Crystal & Symmetry & Case & Theory & Remark & Result \\
\hline
β-Si$_{3}$N$_{4}$ & - & vanadium-for-Si substitution, charge -2, spin 3/2, about Cs symmetry, nucleus: Si with 4 N at 1.64 to 1.77 Å, 2.98 Å from the atom with the most spin & DD-PBE0 on HSE06 geometries & the isotropic part lacks core polarization & isotropic hyperfine constant a(²⁹Si) -7.37 MHz; ²⁹Si anisotropic hyperfine parameter b (with A∥ = a + 2b) -0.50 MHz \\
Mg/Sn co-substituted wurtzite GaN with cation-site fractions of 12.5% Mg and 12.5% Sn & - & stress-free, Ga$_{36}$Mg$_{6}$Sn$_{6}$N$_{48}$ SQS supercell, one configuration & DFT-LDA & not checked against measurements & static dielectric constant perpendicular to c at fixed strain 10.40; clamped static relative permittivity along the c axis 11.74 \\
adsorbate-free Mo (110) facet & - & C atom (bonded to N and 3 C) of intact adsorbed Ta(NtBu)(NEt2)3, coverage = 0.65/nm2 & RPBE ΔSCF on r2SCAN+rVV10 geometries & its lab check passed, but had no case like this & C 1s BE (vs. E$_{F}$, one-point calibration to experiment) 286.23 eV \\
parallel-stacked MoSi$_{2}$N$_{4}$ bilayer on the sliding path from AbBcBbA BcCaCcB to AbBcBbA CaAbAaC stacking & - & biaxial strain of -4%, stacking sequence read from the bottom up, capital letters denote anions & rev-vdW-DF2 & not checked against measurements; this method probably binds layers somewhat too strongly & interlayer binding energy 23.00 meV/Å²; sliding energy barrier 8.27 meV per unit cell; activation energy per unit area for layer sliding 1.229 meV/Å² \\
Cu(111) surface, no adsorbates or surface termination groups & - & reaction C5H5* + H* → CpH (ligand's removal by adsorbed hydrogen; following CpH → C5H5* + H*), 0.88 nm² surface cell & transition-state theory on r2SCAN+rVV10 & not checked against measurements; the products lie above the transition state & log k (base 10, s⁻¹), 100 °C -2.3; log k (base 10, s⁻¹), 200 °C 0.9; log k (base 10, s⁻¹), 300 °C 3.0; log k (base 10, s⁻¹), 400 °C 4.5 \\
amorphous In-Ga-Zn oxide (In:Ga:Zn = 2:3:1) & - & O atom (neighbours Ga at 1.83 Å (which has 4 O), In at 2.12 Å (4 O), In at 2.13 Å (4 O); 2.69 Å from the defect) at an O vacancy (charge 0; the missing O was bonded to 3 In; nearest metals In at 1.4 Å, In at 2.1 Å, In at 2.2 Å, Ga at 3.1 Å and Zn at 3.3 Å) & LAK ΔSCF on r2SCAN geometries & not checked against measurements; a learned potential made the glass & oxygen 1s core-level binding energy minus its mean value in the film without defects -0.13 eV \\
amorphous oxide of In and Zn in the atomic ratio 1:1 & - & Zn atom (bonded to 4 O; 3.54 Å from the defect) at interstitial H (charge -1; as a hydroxyl; nearest metals Zn at 2.5 Å, Zn at 2.5 Å, In at 2.6 Å, In at 2.9 Å and In at 3.1 Å) & LAK on r2SCAN geometries & such values missed their lab check; a learned potential made the glass; it may ionize in a larger cell; metals trap two of the electrons, and in HSE06 such forms are almost never as stable as charge +1; includes a lasting rearrangement of the glass & ⁶⁷Zn quadrupolar coupling constant C_Q 26.6 MHz \\
gas-phase ion-pair formation e⁻ + TiCl2(NMe2)2 → TiCl2(NMe2)⁻ + NMe2⁺ (rearranged) + e⁻ & - & - & B2GP-PLYP-D3(BJ)//ωB97X-D3(BJ) & not checked against measurements & thermochemical threshold at 0 K 8.10 eV \\
one He atom on free-standing monolayer 1H-MoS2 with a vacancy of one Mo and all its six S neighbours & - & - & transition-state theory on r2SCAN+rVV10 & not checked against measurements; the empty opening is metastable; rough, by a factor of ten or more; no tunnelling & log10 of the permeation rate per pore in s⁻¹ from the gas at 1 bar and 25 °C 0.1; log10 A (through-sheet barrier-crossing prefactor A in s⁻¹ per opening, from gas at 1 bar, 25 °C) 7.2; log10 of the permeation rate per pore in s⁻¹ from the gas at 1 bar and 400 °C 4.2; log10 A (through-sheet barrier-crossing prefactor A in s⁻¹ per opening, from gas at 1 bar, 400 °C) 7.4 \\
bare (111)-oriented Ir & - & band of the symmetric C-H stretch of CH3 bonded to Ir (one mode per cell) at the reacting site after the step Pt(MeCp)Me3 → Pt(MeCp)Me2* + Me*, cell area 1.0 nm² & rev-vdW-DF2 & such values missed their lab check in r2SCAN+rVV10; other bonds also changed, which the equation doesn't show; the product may have lower forms & ω$_{harm}$ 2911 1/cm \\
alpha-Al2O3 & R-3c & interstitial Rh, charge +1, spin 1, about S6 symmetry, nucleus: Al with 6 O at 1.85 to 1.97 Å, 6.61 Å from the atom with the most spin, mean of 6 alike & DD-PBE0 on HSE06 geometries & - & quadrupole coupling constant C$_{Q}$(²⁷Al) 2.16 MHz; net unpaired spin inside the atomic Voronoi polyhedron 0.000 electrons \\
layered hexagonal AlN alloyed with Mg and Si (8.33% and 8.33% of the cation sublattice, respectively), flat layers imposed & - & wz (0001) in-plane lattice, ε$_{∥}$ = +1%, 1 SQS, Al$_{40}$Mg$_{4}$Si$_{4}$N$_{48}$ & DFT (r2SCAN) & not checked against measurements & film energy relative to the wurtzite-type film 353.7 meV per formula unit \\
interstitial H near the interface of SiO2 on relaxed Si0.25Ge0.75(001) & - & within amorphous SiO$_{2}$, 1.5 Å off interface 2, attached to 1 O in charge state q = +1, to 1 Si in charge state q = -1 & HISS & one site in one model; the H stays a proton, with its electrons on the stack's own atoms; its depth differs with its charge; the same calculation in HSE06 missed its lab check & defect transition level (0/-1) above E$_{V}$ of Si$_{0.25}$Ge$_{0.75}$ 0.88 eV \\
amorphous In-Ga-Zn-O (In:Ga:Zn = 3:2:1) & - & O atom (bonded to 2 In and 1 Ga; to 2 In and 2 Ga without the defect; 2.18 Å from the defect) at an O vacancy (charge +2; the missing O was bonded to 1 In and 2 Ga; nearest metals In at 1.9 Å, Ga at 2.2 Å, Ga at 2.7 Å, Ga at 3.4 Å and Ga at 3.5 Å) & DFT (r2SCAN) & such values missed their lab check; a learned potential made the glass; includes a lasting rearrangement of the glass & ¹⁷O NMR quadrupolar coupling parameter C_Q 4.48 MHz; asymmetry η$_{Q}$ of the quadrupole coupling tensor 0.53 \\
clean Si(001)-2×1 & - & band of the twist of GeH2 bonded to two Ge (one mode per cell) at the reacting site after the step Ge2H6(g) → Ge2H5* + H* (at the two atoms of one dimer (bare Ge and bare Ge)), 2.4 nm² cell & rev-vdW-DF2 & not checked against measurements; the product may have lower forms & out-of-plane IR intensity per cell 0.6 km/mol \\
amorphous In-Ga-Zn-O (In:Ga:Zn = 1:1:2) & - & Zn atom (bonded to 4 O; 3.29 Å from the defect) at interstitial H (charge -1; as a hydroxyl; nearest metals Zn at 2.4 Å, Zn at 2.5 Å, Zn at 2.6 Å, Zn at 2.7 Å and In at 2.8 Å) & DFT (r2SCAN) & not checked against measurements; a learned potential made the glass; it may ionize in a larger cell; metals trap two of the electrons, and in HSE06 such forms are almost never as stable as charge +1; without the cell's charged background, about 0.2 eV higher per unit of positive charge; with the core hole its sign may differ & initial-state contribution to the Zn 1s binding energy shift from the average over Zn atoms in the defect-free film -0.10 eV; initial-state ΔBE(Zn 1s) vs. the same atom without the defect 0.10 eV \\
the aqueous cleavage of the Si-O bond of Si(OH)-O at a corner of the cage Si4O6, whose other corners bear H (a cluster model of SiO2) by water (helped by H3PO4) & - & 3 further explicit waters, etchant at 1 mol/L, associative path & ωB97M-V/SMD//B3LYP-D4 & this method missed its lab check & gas-phase electronic component of the free-energy barrier at 25 °C 23.8 kJ mol⁻¹; continuum solvation contribution to ΔG‡ at 25 °C -19.3 kJ mol⁻¹; zero-point energy contribution to the Gibbs free energy of activation at 25 °C 1.1 kJ mol⁻¹; thermal enthalpy part of the Gibbs energy barrier at 25 °C -0.2 kJ mol⁻¹; ΔG‡ − ΔH‡ at 25 °C (entropic term, −TΔS‡) 57.7 kJ mol⁻¹ \\
dissociation step *Rh(CH$_{2}$CHCH$_{2}$)(CH$_{2}$CHCH) → *Rh(CH$_{2}$CHCH$_{2}$) + *CH$_{2}$CHCH on the (100) facet of Rh & - & - & optB88-vdW//rev-vdW-DF2 & this method puts whole depositions too far uphill & reaction energy E$_{rxn}$, non-interacting separate adsorbates 0.03 eV \\
gas-phase conversion of TaClF$_{4}$ to TaCl$_{2}$F$_{3}$ via protonolysis by HCl with release of HF & - & - & r2SCAN-D4//ωB97X-D3(BJ) & the same calculation in ωB97M-V missed its lab check on transition metals' reaction enthalpies & enthalpy of reaction at 298 K 33.8 kJ mol⁻¹ \\
amorphous oxide of Ga and Zn in the atomic ratio 1:1 & - & Ga atom (neighbours O at 1.86, 1.87 and 2.06 Å; nearest metal Ga at 3.01 Å; 1.84 Å from the defect) with the most spin in its sphere at an O vacancy holding one H (charge 0; as H on metal; the missing O was bonded to 2 Ga and 1 Zn; nearest metals Ga at 1.8 Å, Ga at 1.8 Å, Ga at 3.5 Å, Zn at 3.6 Å and Zn at 3.6 Å) & HSE06 on r2SCAN geometries & not checked against measurements; a learned potential made the glass; this method's Ga and In couplings were 30 to 70% too small in two measured radicals; the isotropic part lacks core polarization; this form is never the stable one in HSE06 & isotropic component of the ⁶⁹Ga hyperfine coupling tensor 4383 MHz; ⁶⁹Ga hyperfine tensor eigenvalue closest to zero 4313 MHz; principal ⁶⁹Ga HFCC (middle in magnitude) 4318 MHz; principal ⁶⁹Ga hyperfine coupling constant of largest magnitude 4518 MHz \\
reaction Zr(CH3O)(MeCp)2(CH3)* + H* → Zr(MeCp)2(CH3)* + CH3OH* on Si-terminated ZrSi2(021) (axes c < a < b) & - & - & optB88-vdW//rev-vdW-DF2 & the same calculation in rev-vdW-DF2 missed its lab check; only an estimate, as no saddle converged & activation energy relative to the separately adsorbed reactants 2.11 eV \\
insertion VCl$_{4}$(g) + SiF$_{2}$(g) → V(SiClF$_{2}$)Cl$_{3}$(g) & - & - & CCSD(T)//ωB97X-D3(BJ) & the same calculation in ωB97M-V missed its lab check on transition metals' reaction enthalpies & enthalpy of reaction at 298 K -118.0 kJ mol⁻¹ \\
gaseous BMe3(NMe3) & - & name: trimethyl(trimethylamine)boron & binary-encounter-Bethe (BEB) theory on G0W0 levels//ωB97X-D3(BJ) & not checked against measurements & electron energy E$_{max}$ at peak ionization cross section 72 eV \\
Sc$_{2}$O$_{3}$ with an amorphous structure & - & one Ne atom & transition-state theory on r2SCAN+rVV10 & not checked against measurements; a learned potential made the glass; uncertain by an order of magnitude or more; a real film may be far more permeable; in some cells one of the path's saddles is unconfirmed, so the barrier may be too low, or a lower path may be missing, or the gas only turns or shifts at the saddle & log10 of the permeation coefficient in mol/(m·s·Pa) (low-pressure limit, 25 °C, median of 5 cells) -58.1; log10 of the permeation coefficient in mol/(m·s·Pa) (low-pressure limit, 200 °C, median of 5 cells) -41.8; log10 of the permeation coefficient in mol/(m·s·Pa) (low-pressure limit, 400 °C, median of 5 cells) -33.5 \\
amorphous oxide of In and Zn in the atomic ratio 5:1 & - & Zn atom (bonded to 4 O; 3.35 Å from the defect) at an O vacancy (charge 0; the missing O was bonded to 3 In and 1 Zn; nearest metals In at 2.0 Å, In at 2.2 Å, In at 2.5 Å, Zn at 3.3 Å and In at 3.5 Å) & DFT (r2SCAN) & such values missed their lab check; a learned potential made the glass; it may ionize in a larger cell & ⁶⁷Zn quadrupolar coupling constant C_Q 35.9 MHz; asymmetry η$_{Q}$ of the quadrupole coupling tensor 0.42 \\
hydroxylated monoclinic ZrO2(-111), with 4.5 bridging OH per nm² & - & surface Zr atom (bonded to 6 O, and to O of the adsorbate; 1.2 Å below the adsorbate-free surface's top heavy atom) beside the adsorbed product of the step (O)2Zr(NEtMe)2* + H2O → (O)2Zr(NEtMe)(OH)* + HNEtMe (earlier: Zr(NEtMe)4 binds at O-H and loses NEtMe as HNEtMe, then the grafted group loses NEtMe as HNEtMe to another O-H), coverage 0.75 per nm² & r2SCAN ΔSCF on r2SCAN+rVV10 geometries & its lab check passed, but had no case like this; the product may have lower forms; less sure for a transition metal in a compound & XPS chemical shift of Zr 3d5/2 from the substrate component 0.29 eV; Zr 3d5/2 CLS in the initial-state approximation, relative to the substrate peak 0.24 eV; final-state (screening) contribution to the Zr 3d5/2 binding energy shift from the substrate line 0.05 eV \\
amorphous oxide of In and Zn in the atomic ratio 1:5 & - & Zn atom (with a share of the trapped electrons; neighbours O at 1.98, 2.08 and 2.16 Å; nearest metal Zn at 2.58 Å; 1.58 Å from the defect) at an O vacancy with one H 2.2 Å away (charge -1; as H on metal; the missing O was bonded to 4 Zn; the metals nearest to the vacant site are Zn at 1.6 Å, Zn at 1.6 Å, Zn at 1.9 Å, Zn at 2.3 Å and Zn at 3.4 Å) & DFT (r2SCAN) & a learned potential made the glass; it may ionize in a larger cell; metals trap two of the electrons, and in HSE06 such forms are almost never as stable as charge +1 & defect-induced increase in the s-electron population of the atom's sphere 0.06 \\
Ru & P6$_{3}$/mmc, No. 194 & substitutional Al-P pair (both on Ru sites), 96-site supercell, pair separation 2.95 Å, lattice-site separation 2.71 Å, 3 common host neighbors & DFT (r2SCAN) & - & excess relaxation volume of the pair over the two separated defects combined 0.4 Å3; max. displacement of a matrix atom 0.05 Å; q$_{Bader}$(Al) 1.98 e; nearest Al–Ru separation 2.64 Å; displacement of Al from the ideal lattice site 0.05 Å; q$_{Bader}$(P) -0.39 e \\
second transition state for hydrolysis of the Si–O bond in the SiO$_{2}$ cluster model SiF$_{3}$-OSi(OH)$_{3}$ in water & - & no further explicit waters, etchant at 1 mol/L, associative path; at this point: H transfer & B3LYP-D4/C-PCM & - & Si–O(leaving group) distance 1.826 Å; magnitude of the unstable-mode frequency 1424 1/cm \\
AlHI* → AlI* + H* step on the (101) face of Al/Cu-terminated θ-CuAl$_{2}$ & - & - & harmonic transition-state theory on rev-vdW-DF2 & this method missed its lab check on barriers; the saddle has no imaginary mode on a rigid slab & log10 of the forward rate constant in s⁻¹ at 200 °C 9.8; log10 of the forward rate constant in s⁻¹ at 300 °C 10.3; log10 of the forward rate constant in s⁻¹ at 400 °C 10.6; log10 of the reverse rate coefficient in s⁻¹ per surface site at 300 °C, for unit coverages of the reacting species 8.6 \\
amorphous In-Ga-Zn-O (In:Ga:Zn = 3:1:2) & - & O atom (bonded to 2 In and 2 Zn; 3.36 Å from the defect) at interstitial H (charge +1; as a hydroxyl; nearest metals Zn at 2.4 Å, Zn at 2.5 Å, Zn at 2.7 Å, Zn at 2.8 Å and Ga at 3.1 Å) & LAK on r2SCAN geometries & such values missed their lab check; a learned potential made the glass; the sign means little, as η is near 1 & ¹⁷O NMR quadrupolar coupling parameter C_Q -2.05 MHz \\
the aqueous cleavage of the Ti-N bond of Ti(OH)3-NHTi(OH)3 (a cluster model of the oxidised surface of a nitride of Ti) by HF & - & 3 further explicit waters, etchant at 1 mol/L, a path on which the metal first binds the new group & B3LYP-D4/C-PCM & this method missed its lab check; rough, as its top isn't a saddle; the metal has fewer neighbors than in many solids, so may react far more easily than its film; the metal may hold too few waters; ωB97M-V's barriers on metals are below measured ones; forms with a further bridge, which can be much lower, were left out & Gibbs free energy increase at 25 °C between the two points that define the ωB97M-V barrier 4.0 kJ mol⁻¹ \\